Computed values

Task: estimate the RPBE//rev-vdW-DF2 result for MoO(OH)* decomposition to Mo(OH)* + O* over Mo/N-terminated β-Mo2N(001).
Answer: reaction barrier measured from the adsorbed reactant 1.58 eV

Task: estimate the r2SCAN+rVV10//rev-vdW-DF2 result for the reaction MoO2Cl2* → MoOCl2* + O* on Mo(110) precovered with 14.3 Zn per nm² (1.12 nm² cell) (remark: the same calculation in rev-vdW-DF2 missed its lab check on clean surfaces' barriers).
Answer: reaction barrier measured from the adsorbed reactant 1.37 eV, transition-state energy relative to the gas-phase reactant -0.42 eV and transition-state destabilisation relative to the clean surface, both energies referenced to the gas (positive = less stable) 4.79 eV

Task: estimate the rev-vdW-DF2 result for the reaction CCHCH(C)O* → CCHCHC* + O* on Ir(211) (remark: this method missed its lab check).
Answer: reaction barrier measured from the adsorbed reactant 0.44 eV

Task: estimate the optB88-vdW//rev-vdW-DF2 result for the decomposition of surface-bound CH2CH2CH2C to surface-bound CHCH2CH2C and hydrogen adatom on Ru(0001) (remark: the same calculation in rev-vdW-DF2 missed its lab check).
Answer: reaction barrier measured from the adsorbed reactant 0.46 eV

Task: estimate the r2SCAN+rVV10//rev-vdW-DF2 result for loss of a C atom from CHC* to the Rh(211) surface, leaving CH* + C* (remark: the same calculation in rev-vdW-DF2 missed its lab check; the slab's lower magnetic state isn't used).
Answer: reaction barrier measured from the adsorbed reactant 1.52 eV

Task: estimate the RPBE//rev-vdW-DF2 result for *Si3H8 → *SiH3SiH2SiH2 + *H on CoSi2(111) (Si-terminated) (remark: an adsorbed state has a lower form, perhaps behind a barrier; the saddle is mainly another motion than the bond's breaking; the reactant is unbound in this method, so this means little).
Answer: reaction barrier measured from the adsorbed reactant 0.37 eV

Task: estimate the optB88-vdW//rev-vdW-DF2 result for the reaction Ni(CH2CHCH2)(Cp)* → Ni(CH2CHCH2)* + (Cp)* on Si-terminated NiSi2(111) (remark: the same calculation in rev-vdW-DF2 missed its lab check; DFT didn't follow the whole path).
Answer: reaction barrier measured from the adsorbed reactant 0.40 eV and transition-state energy relative to the gas-phase reactant -1.44 eV

Task: estimate the rev-vdW-DF2 result for the reaction SiH2N(CH3)2* → N(CH3)2* + SiH2* on Si/Ti-terminated C54-TiSi2(131) (axes a < b < c) (remark: this method missed its lab check).
Answer: reaction barrier measured from the adsorbed reactant 0.29 eV

Task: estimate the r2SCAN+rVV10//rev-vdW-DF2 result for H–I bond cleavage in adsorbed HI, leaving H* and I*, on CoSi(100) with mixed Co/Si termination (remark: the same calculation in rev-vdW-DF2 missed its lab check; the saddle is mainly another motion than the bond's breaking; the slab's lower magnetic state isn't used).
Answer: reaction barrier measured from the adsorbed reactant 0.09 eV and transition-state energy relative to the gas-phase reactant -0.77 eV

Task: estimate the optB88-vdW//rev-vdW-DF2 result for the surface reaction WO(N(CH3)2)(ads) → WO(ads) + N(CH3)2(ads) on W(110) (remark: the same calculation in rev-vdW-DF2 missed its lab check).
Answer: reaction barrier measured from the adsorbed reactant 1.20 eV

Q: What does optB88-vdW//rev-vdW-DF2 give for the TaN(10-11) surface reaction N(CH3)2* → CH3NCH2* + H* (ε phase, N-terminated slab) (remark: the same calculation in rev-vdW-DF2 missed its lab check)?
A: The reaction barrier measured from the adsorbed reactant is 1.00 eV.

Q: What does rev-vdW-DF2 give for CH2NH2(ads) → CH2(ads) + NH2(ads) on δ-Ni2Si(100) with Ni termination, axes b < a < c (remark: this method missed its lab check)?
A: The reaction barrier measured from the adsorbed reactant is 1.17 eV.

Task: estimate the r2SCAN+rVV10//rev-vdW-DF2 result for the reaction Al(N(CH3)2)2(CH3)* → Al(N(CH3)2)(CH3)* + N(CH3)2* on Al-terminated γ-TiAl(110) (remark: the same calculation in rev-vdW-DF2 missed its lab check; the slab's lower magnetic state isn't used).
Answer: reaction barrier measured from the adsorbed reactant 0.84 eV and transition-state energy relative to the gas-phase reactant -2.03 eV

Task: estimate the RPBE//rev-vdW-DF2 result for the reaction Rh(acac)* → Rh(CH3C(O)CHC(CH2)O)* + H* on Si-terminated MnP-type RhSi(011) (axes b < a < c) (acac: acetylacetonate) (remark: the barrier may be too low, as DFT didn't follow the whole path).
Answer: reaction barrier measured from the adsorbed reactant 0.54 eV

Task: estimate the RPBE//rev-vdW-DF2 result for CH2C* dissociation to CHC* + H* on the TiN(100) surface exposing both N and Ti.
Answer: reaction barrier measured from the adsorbed reactant 1.40 eV

Task: estimate the rev-vdW-DF2 result for the reaction Cu(dmap)* → Cu* + dmap* on Al-terminated θ-CuAl2(001) (dmap: 1-dimethylamino-2-propoxide) (remark: this method missed its lab check; the saddle has no imaginary mode on a rigid slab; the surface itself rearranges).
Answer: reaction barrier measured from the adsorbed reactant 0.44 eV

Task: estimate the r2SCAN+rVV10//rev-vdW-DF2 result for decomposition of surface-bound SiClN(CH3)2 to N(CH3)2* and SiCl* on Ru/Si-terminated CsCl-type RuSi (110) (remark: the same calculation in rev-vdW-DF2 missed its lab check).
Answer: reaction barrier measured from the adsorbed reactant 1.11 eV

Q: What does r2SCAN+rVV10//rev-vdW-DF2 give for the reaction HCHO* → HCO* + H* on Al/Ni-terminated NiAl(110) (remark: the same calculation in rev-vdW-DF2 missed its lab check)?
A: The reaction barrier measured from the adsorbed reactant is 0.69 eV and the transition-state energy relative to the gas-phase reactant is -0.72 eV.

Task: estimate the r2SCAN+rVV10//rev-vdW-DF2 result for the reaction Ti(N(CH3)2)2Cl2* → Ti(CH3NCH2)(N(CH3)2)Cl2* + H* on Al-terminated Al3Ti(110) (remark: the same calculation in rev-vdW-DF2 missed its lab check).
Answer: reaction barrier measured from the adsorbed reactant 1.68 eV and transition-state energy relative to the gas-phase reactant -0.63 eV

Task: estimate the RPBE//rev-vdW-DF2 result for the surface reaction AlCl* ⟶ Al* + Cl* on the Al/Ir-terminated IrAl(110) slab.
Answer: reaction barrier measured from the adsorbed reactant 1.47 eV and transition-state energy relative to the gas-phase reactant -1.51 eV

Q: What does rev-vdW-DF2 give for Al(C2H5)2F* dissociation to Al(C2H5)F* + C2H5* on Al3Ta(110)-Al (remark: this method missed its lab check; the top lies below the separated reactants or products)?
A: The reaction barrier measured from the adsorbed reactant is 0.05 eV and the transition-state energy relative to the gas-phase reactant is -1.69 eV.

Task: estimate the RPBE//rev-vdW-DF2 result for MoOCl2(a) → MoCl2(a) + O(a) on the Si-terminated (112) face of the tetragonal polymorph of MoSi2.
Answer: reaction barrier measured from the adsorbed reactant 0.26 eV

Q: What does rev-vdW-DF2 give for CHOH(a) → COH(a) + H(a) on the Si-terminated (112) face of the tetragonal polymorph of WSi2 (remark: this method missed its lab check; the surface itself rearranges)?
A: The reaction barrier measured from the adsorbed reactant is 1.11 eV.

Q: What does r2SCAN+rVV10//rev-vdW-DF2 give for AlH3Br* dissociation to AlH2Br* + H* on the Al3Sc(111) surface exposing both Al and Sc (remark: the same calculation in rev-vdW-DF2 missed its lab check; the saddle has no imaginary mode on a rigid slab; the saddle is mainly another motion than the bond's breaking; the top lies below the separated reactants or products)?
A: The reaction barrier measured from the adsorbed reactant is -0.10 eV.

Q: What does optB88-vdW//rev-vdW-DF2 give for *TaH3 → *TaH2 + *H on TaSi2(10-12) (Si-terminated) (remark: the same calculation in rev-vdW-DF2 missed its lab check; the surface itself rearranges)?
A: The reaction barrier measured from the adsorbed reactant is 0.43 eV.

Q: What does RPBE//rev-vdW-DF2 give for Pt(CH2)(ads) → Pt(ads) + CH2(ads) on Pt(111)?
A: The reaction barrier measured from the adsorbed reactant is 0.82 eV.

Task: estimate the rev-vdW-DF2 result for SiBr3Cl* → SiBr2Cl* + Br* on Si-terminated TiSi(210) (b < c < a) (remark: this method missed its lab check; the saddle is mainly another motion than the bond's breaking).
Answer: reaction barrier measured from the adsorbed reactant 0.20 eV and transition-state energy relative to the gas-phase reactant -0.56 eV

Task: estimate the RPBE//rev-vdW-DF2 result for *MoCl4 → *MoCl3 + *Cl on Mo3Si(110) (Si-terminated) (remark: it probably has a faster way to split).
Answer: reaction barrier measured from the adsorbed reactant 0.19 eV and transition-state energy relative to the gas-phase reactant -1.25 eV

Q: What does rev-vdW-DF2 give for scission of surface-bound Rh(CH3)(CO)2 into surface-bound Rh(CO)2 and CH3 on the Al/Rh termination of RhAl(110) (remark: this method missed its lab check)?
A: The reaction barrier measured from the adsorbed reactant is 0.47 eV.

Task: estimate the RPBE//rev-vdW-DF2 result for the reaction EtCpH* → (EtCp)* + H* on Ni(111) (EtCpH: 1-ethylcyclopentadiene).
Answer: reaction barrier measured from the adsorbed reactant 0.37 eV and transition-state energy relative to the gas-phase reactant 0.43 eV